Calculated properties

Task: estimate the transition-state theory on r2SCAN+rVV10 result for the reaction Cl* + SiH3Cl → H* + SiH2Cl2 on Cl-capped silicon (100)-(2×1) surface, one Cl on each atom of the dimers (lateral cell area 1.18 nm², under 10 Pa of gas) (remark: this method missed its lab check on sticking probabilities).
Answer: log10 of the net rate per site in s⁻¹, ignoring competing reactions (150 °C) -15.9, log10 of the net rate per site in s⁻¹, ignoring competing reactions (250 °C) -12.7, log10 of the net rate per site in s⁻¹, ignoring competing reactions (350 °C) -10.6 and log10 of the net rate per site in s⁻¹, ignoring competing reactions (450 °C) -9.0

Task: estimate the transition-state theory on r2SCAN+rVV10 result for the reaction O-[C5H15N2Si]* + Hf(NMe2)4 → O-Hf(NMe2)3* + [C5H15N2Si]NMe2 (Hf(NMe2)4 = tetrakis(dimethylamido)hafnium) at a full inhibitor layer of tris(dimethylamino)(methyl)silane (bound by SiMe(NMe2)3 + H* → SiC5H15N2* + C2H7N; 1.4 per nm²) on a-SiO2 with a surface OH coverage of 4.1 per nm² (lateral cell area 1.45 nm², under 10 Pa of gas) (remark: not checked against measurements; from a constrained structure, not a true saddle; one patch of a glass that a learned potential made; the separated products may be too high; the slab has a lower form; the true top may be higher; with estimated vibrations).
Answer: log10 of the net rate per site in s⁻¹, ignoring competing reactions (150 °C) -13.5, log10 of the net rate per site in s⁻¹, ignoring competing reactions (250 °C) -12.0 and log10 of the net rate per site in s⁻¹, ignoring competing reactions (350 °C) -11.0

Task: estimate the transition-state theory on r2SCAN+rVV10 result for the reaction Hthd → thd* + H* (by O-H scission; Hthd = 2,2,6,6-tetramethyl-3,5-heptanedione (enol)) on bare Cu(111) slab (lateral cell area 1.48 nm², under 10 Pa of gas) (remark: this method missed its lab check on sticking probabilities; assumes that the H is carried off).
Answer: log10 of the net rate per site in s⁻¹, ignoring competing reactions (150 °C) 1.2, log10 of the net rate per site in s⁻¹, ignoring competing reactions (250 °C) 1.0, log10 of the net rate per site in s⁻¹, ignoring competing reactions (350 °C) 0.8 and log10 of the net rate per site in s⁻¹, ignoring competing reactions (450 °C) 0.8

Task: estimate the transition-state theory on rev-vdW-DF2//r2SCAN+rVV10 result for the reaction HfCl4 → HfCl3* + Cl* on NiAl(110) (clean surface) (lateral cell area 0.92 nm², under 10 Pa of gas) (remark: this method missed its lab check on sticking probabilities; the product can fall back, so it assumes a further step that takes 1 s).
Answer: log10 of the net rate per site in s⁻¹, ignoring competing reactions (150 °C) -4.1, log10 of the net rate per site in s⁻¹, ignoring competing reactions (250 °C) -3.8, log10 of the net rate per site in s⁻¹, ignoring competing reactions (350 °C) -5.1 and log10 of the net rate per site in s⁻¹, ignoring competing reactions (450 °C) -6.1

Task: estimate the transition-state theory on rev-vdW-DF2//r2SCAN+rVV10 result for the reaction Hf(NMe2)4 → Hf(NMe2)3* + NMe2* (Hf(NMe2)4 = tetrakis(dimethylamido)hafnium) at a full inhibitor layer of 1-hexyne (bound by BuCCH → C6H9* + ½ H2; 6.3 per nm²), less one molecule per cell, on bare Ru(0001) (1.57 nm² cell, gas at 10 Pa) (remark: not checked against measurements; from a constrained structure, not a true saddle; the final products' energy is unknown; with estimated vibrations).
Answer: log10 of the net rate per site in s⁻¹, ignoring competing reactions (150 °C) -74.1, log10 of the net rate per site in s⁻¹, ignoring competing reactions (250 °C) -61.2 and log10 of the net rate per site in s⁻¹, ignoring competing reactions (350 °C) -52.4

Q: What does transition-state theory on optB88-vdW//r2SCAN+rVV10 give for the reaction [C6H6N]* + MoO2Cl2 → Cl* + [C6H6N]MoO2Cl at a full inhibitor layer of aniline (bound by aniline + OH* → C6H6N* + H2O; 2.7 per nm²) on a-TiO2 with a surface OH coverage of 4.1 per nm² (lateral cell area 1.46 nm², under 10 Pa of gas) (remark: not checked against measurements; an unconfirmed saddle; one patch of a glass that a learned potential made; with estimated vibrations)?
A: The log10 of the net rate per site in s⁻¹, ignoring competing reactions (250 °C) is 3.8, the log10 of the net rate per site in s⁻¹, ignoring competing reactions (400 °C) is 3.8 and the log10 of the net rate per site in s⁻¹, ignoring competing reactions (550 °C) is 3.2.

Q: What does transition-state theory on ωB97M-V//r2SCAN+rVV10 give for the reaction O-H* + Hf(NMe2)4 → O-Hf(NMe2)3* + HNMe2 (Hf(NMe2)4 = tetrakis(dimethylamido)hafnium) at a full inhibitor layer of ethanol (bound by EtOH + OH* → C2H5O* + H2O; 4.7 per nm²), less one molecule per cell, on amorphous Ta2O5 with 4.7 OH per nm² (1.27 nm² cell, gas at 10 Pa) (remark: not checked against measurements; an upper limit; one patch of a glass that a learned potential made; the slab has a lower form; with estimated vibrations)?
A: The log10 of the net rate per site in s⁻¹, ignoring competing reactions (150 °C) is 4.1, the log10 of the net rate per site in s⁻¹, ignoring competing reactions (250 °C) is 4.1 and the log10 of the net rate per site in s⁻¹, ignoring competing reactions (350 °C) is 4.0.

Task: estimate the transition-state theory on optB88-vdW//r2SCAN+rVV10 result for the reaction [C4H9S]* + Ru(EtCp)2 → EtCp* + [C4H9S]Ru(EtCp) (Ru(EtCp)2 = bis(ethylcyclopentadienyl)ruthenium) at a full inhibitor layer of butanethiol (bound by BuSH → C4H9S* + ½ H2; 6.1 per nm²) on bare Co(0001) slab (lateral cell area 1.47 nm², under 10 Pa of gas) (remark: not checked against measurements; a structure isn't fully relaxed; a surface atom is drawn up, over an unknown barrier; an inhibitor lifts off the surface, over an unknown barrier; from a constrained structure, not a true saddle; the final products' energy is unknown; with estimated vibrations).
Answer: log10 of the net rate per site in s⁻¹, ignoring competing reactions (150 °C) -74.7, log10 of the net rate per site in s⁻¹, ignoring competing reactions (250 °C) -60.7 and log10 of the net rate per site in s⁻¹, ignoring competing reactions (350 °C) -51.1

Q: What does transition-state theory on optB88-vdW//r2SCAN+rVV10 give for the reaction [C7H7N]H* + Hf(NMe2)4 → [C7H7N]Hf(NMe2)3* + HNMe2 (Hf(NMe2)4 = tetrakis(dimethylamido)hafnium) at a full inhibitor layer of p-toluidine (bound by toluidine → C7H8N* + ½ H2; 2.0 per nm²) on bare W(110) (1.48 nm² cell, gas at 10 Pa) (remark: not checked against measurements; with estimated vibrations)?
A: The log10 of the net rate per site in s⁻¹, ignoring competing reactions (150 °C) is -0.8, the log10 of the net rate per site in s⁻¹, ignoring competing reactions (250 °C) is -1.9 and the log10 of the net rate per site in s⁻¹, ignoring competing reactions (350 °C) is -2.7.

Task: estimate the transition-state theory on HSE06-D3(BJ)//r2SCAN+rVV10 result for the reaction C3H9Si* + H2O → C3H10OSi + H* at a full inhibitor layer of (dimethylamino)trimethylsilane (bound by SiMe3(NMe2) + H* → SiC3H9* + C2H7N; 2.7 per nm²) on amorphous MoO3 slab with a surface OH density of 4.1 per nm², modeling the native oxide on molybdenum (lateral cell area 1.46 nm², under 10 Pa of gas) (remark: r2SCAN+rVV10 missed its lab check on layers' densities and losses; an approximate top, which may be no true saddle; one patch of a glass that a learned potential made; the loss may only thin the layer; with estimated vibrations).
Answer: log10 of the net rate per site in s⁻¹, ignoring competing reactions (150 °C) -12.8, log10 of the net rate per site in s⁻¹, ignoring competing reactions (250 °C) -10.2, log10 of the net rate per site in s⁻¹, ignoring competing reactions (350 °C) -8.5 and log10 of the net rate per site in s⁻¹, ignoring competing reactions (450 °C) -7.2

Q: What does transition-state theory on r2SCAN+rVV10 give for the reaction [C4H9O3P]H* + Mo(NtBu)2(NMe2)2 → [C4H9O3P]Mo(NtBu)2(NMe2)* + HNMe2 (Mo(NtBu)2(NMe2)2 = bis(tert-butylimido)bis(dimethylamido)molybdenum) at a full inhibitor layer of butylphosphonic acid (bound by BuPO3H2 → PC4H10O3* + ½ H2; 5.6 per nm²) on bare TiN(100) (1.78 nm² cell, gas at 10 Pa) (remark: not checked against measurements; from a constrained structure, not a true saddle; its electronic state is in doubt; the final products' energy is unknown; with estimated vibrations)?
A: The log10 of the net rate per site in s⁻¹, ignoring competing reactions (150 °C) is -108.8, the log10 of the net rate per site in s⁻¹, ignoring competing reactions (250 °C) is -89.4 and the log10 of the net rate per site in s⁻¹, ignoring competing reactions (350 °C) is -76.2.

Q: What does transition-state theory on HSE06-D3(BJ)//r2SCAN+rVV10 give for the reaction O-H* + Hf(NMe2)4 → O-Hf(NMe2)3* + HNMe2 (Hf(NMe2)4 = tetrakis(dimethylamido)hafnium) at a full inhibitor layer of 3-hexyne (bound by hexyne + H* → C6H11*; 2.5 per nm²), less one molecule per cell, on a-HfO2 with a surface OH coverage of 6.7 per nm² (lateral cell area 1.19 nm², under 10 Pa of gas) (remark: not checked against measurements; one patch of a glass that a learned potential made; with estimated vibrations)?
A: The log10 of the net rate per site in s⁻¹, ignoring competing reactions (150 °C) is 2.3, the log10 of the net rate per site in s⁻¹, ignoring competing reactions (250 °C) is 0.5 and the log10 of the net rate per site in s⁻¹, ignoring competing reactions (350 °C) is -0.7.

Task: estimate the transition-state theory on r2SCAN+rVV10 result for the reaction MoO2Cl2 → MoOCl2* + O* at a full inhibitor layer of N,N-dimethylaniline (bound by PhNMe2 → C8H10N* + ½ H2; 2.0 per nm²) on bare Mo(110) (1.54 nm² cell, gas at 10 Pa) (remark: not checked against measurements; an unconfirmed saddle; the product can fall back, so it assumes a further step that takes 1 s; with estimated vibrations).
Answer: log10 of the net rate per site in s⁻¹, ignoring competing reactions (250 °C) -5.3, log10 of the net rate per site in s⁻¹, ignoring competing reactions (400 °C) -4.1 and log10 of the net rate per site in s⁻¹, ignoring competing reactions (550 °C) -3.4

Task: estimate the transition-state theory on ωB97M-V//r2SCAN+rVV10 result for the reaction NH2* + imidazole → N2C3H3* + NH3 on a-Si3N4 with 4.3 NH2/nm² and 4.3 NH/nm² (lateral cell area 1.16 nm², under 10 Pa of gas) (remark: r2SCAN+rVV10 missed its lab check on sticking probabilities; its edge-sharing tetrahedra may be unusually reactive; one patch of a glass that a learned potential made; other bonds change too; the slab has a lower form; with estimated vibrations).
Answer: log10 of the net rate per site in s⁻¹, ignoring competing reactions (150 °C) -10.0, log10 of the net rate per site in s⁻¹, ignoring competing reactions (250 °C) -8.2, log10 of the net rate per site in s⁻¹, ignoring competing reactions (350 °C) -7.0 and log10 of the net rate per site in s⁻¹, ignoring competing reactions (450 °C) -6.1

Task: estimate the transition-state theory on optB88-vdW//r2SCAN+rVV10 result for the reaction [C4H12NSi]* + Ru(tmm)(CO)3 → [C4H12NSi]Ru(tmm)(CO)2* + CO (Ru(tmm)(CO)3 = tricarbonyl(trimethylenemethane)ruthenium) at a full inhibitor layer of bis(dimethylamino)dimethylsilane (bound by SiMe2(NMe2)2 + H* → SiC4H12N* + C2H7N; 1.9 per nm²) on disordered RuO2 layer on Ru(0001), with 3.8 OH per nm² (a model of ruthenium's native oxide) (1.57 nm² cell, gas at 10 Pa) (remark: not checked against measurements; an unconfirmed saddle; its electronic state is in doubt; one patch of a glass that a learned potential made; with estimated vibrations).
Answer: log10 of the net rate per site in s⁻¹, ignoring competing reactions (150 °C) -16.6, log10 of the net rate per site in s⁻¹, ignoring competing reactions (250 °C) -13.7 and log10 of the net rate per site in s⁻¹, ignoring competing reactions (350 °C) -11.7

Q: What does transition-state theory on r2SCAN+rVV10 give for the reaction O-H* + AlMe3 → O-AlMe2* + CH4 (AlMe3 = trimethylaluminium) at a full inhibitor layer of (dimethylamino)trimethylsilane (bound by SiMe3(NMe2) + H* → SiC3H9* + C2H7N; 2.7 per nm²), less one molecule per cell, on a-Al2O3 with a surface OH coverage of 7.2 per nm² (lateral cell area 1.11 nm², under 10 Pa of gas) (remark: not checked against measurements; one patch of a glass that a learned potential made; the slab has a lower form; with estimated vibrations)?
A: The log10 of the net rate per site in s⁻¹, ignoring competing reactions (150 °C) is 4.5, the log10 of the net rate per site in s⁻¹, ignoring competing reactions (250 °C) is 4.4 and the log10 of the net rate per site in s⁻¹, ignoring competing reactions (350 °C) is 4.4.

Task: estimate the transition-state theory on optB88-vdW//r2SCAN+rVV10 result for the reaction C6H6N* + H* → aniline at a full inhibitor layer of aniline (bound by aniline + OH* → C6H6N* + H2O; 4.2 per nm²) on model native oxide of Cu: Cu2O(100), bridging OH coverage 5.6 per nm² (1.43 nm² supercell) (remark: r2SCAN+rVV10 missed its lab check on layers' densities and losses; a higher saddle may lie on the way; the loss may only thin the layer).
Answer: log10 of the net rate per site in s⁻¹, ignoring competing reactions (150 °C) -18.2, log10 of the net rate per site in s⁻¹, ignoring competing reactions (250 °C) -11.1, log10 of the net rate per site in s⁻¹, ignoring competing reactions (350 °C) -6.4 and log10 of the net rate per site in s⁻¹, ignoring competing reactions (450 °C) -3.0

Q: What does transition-state theory on ωB97M-V//r2SCAN+rVV10 give for the reaction O-H* + Hf(NMe2)4 → O-Hf(NMe2)3* + HNMe2 (with further changes of bonds; Hf(NMe2)4 = tetrakis(dimethylamido)hafnium) on amorphous Si2N2O surface model with NH2, OH and NH groups at respective areal densities of 1.7, 3.4 and 3.4 nm⁻² (lateral cell area 1.18 nm², under 10 Pa of gas) (remark: r2SCAN+rVV10 missed its lab check on sticking probabilities; crowded by its periodic images; its edge-sharing tetrahedra may be unusually reactive; one patch of a glass that a learned potential made; other bonds change too; the adsorbed molecule has a nearly broken bond; the slab has a lower form; with estimated vibrations)?
A: The log10 of the net rate per site in s⁻¹, ignoring competing reactions (150 °C) is 4.1, the log10 of the net rate per site in s⁻¹, ignoring competing reactions (250 °C) is 4.0, the log10 of the net rate per site in s⁻¹, ignoring competing reactions (350 °C) is 2.7 and the log10 of the net rate per site in s⁻¹, ignoring competing reactions (450 °C) is 1.1.

Task: estimate the transition-state theory on rev-vdW-DF2//r2SCAN+rVV10 result for the reaction O-[C4H12NSi]* + MoO2Cl2 → O-MoOCl2(O[C4H12NSi])* at a full inhibitor layer of bis(dimethylamino)dimethylsilane (bound by SiMe2(NMe2)2 + H* → SiC4H12N* + C2H7N; 2.3 per nm²), less one molecule per cell, on monoclinic ZrO2(-111), hydroxylated (4.5 bridging OH per nm²) (lateral cell area 1.33 nm², under 10 Pa of gas) (remark: not checked against measurements; other bonds change too; the product can fall back, so it assumes a further step that takes 1 s; with estimated vibrations).
Answer: log10 of the net rate per site in s⁻¹, ignoring competing reactions (250 °C) -17.7, log10 of the net rate per site in s⁻¹, ignoring competing reactions (400 °C) -13.7 and log10 of the net rate per site in s⁻¹, ignoring competing reactions (550 °C) -11.9

Q: What does transition-state theory on rev-vdW-DF2//r2SCAN+rVV10 give for the reaction Hf(NMe2)4 → C8H23HfN4* + H* (by C-H scission; Hf(NMe2)4 = tetrakis(dimethylamido)hafnium) at a full inhibitor layer of trimethoxy(propyl)silane (bound by Si(nPr)(OMe)3 → SiC6H15O3* + ½ H2; 1.8 per nm²), less one molecule per cell, on bare Pt(111) (1.67 nm² cell, gas at 10 Pa) (remark: not checked against measurements; assumes that the H is carried off; with estimated vibrations)?
A: The log10 of the net rate per site in s⁻¹, ignoring competing reactions (150 °C) is 3.2, the log10 of the net rate per site in s⁻¹, ignoring competing reactions (250 °C) is 4.0 and the log10 of the net rate per site in s⁻¹, ignoring competing reactions (350 °C) is 4.0.

Task: estimate the transition-state theory on rev-vdW-DF2//r2SCAN+rVV10 result for the reaction Si-H* + RuCp2 → Si-Ru(C5H5)* + CpH (RuCp2 = bis(cyclopentadienyl)ruthenium) on hydrogen-terminated 4H-SiC(0001) surface with one H bonded to each topmost Si (lateral cell area 0.98 nm², under 10 Pa of gas) (remark: this method missed its lab check on sticking probabilities; a higher saddle may lie on the way; on the hexagonally stacked one of this polytype's two terraces).
Answer: log10 of the net rate per site in s⁻¹, ignoring competing reactions (150 °C) -30.9, log10 of the net rate per site in s⁻¹, ignoring competing reactions (250 °C) -24.9, log10 of the net rate per site in s⁻¹, ignoring competing reactions (350 °C) -20.7 and log10 of the net rate per site in s⁻¹, ignoring competing reactions (450 °C) -17.7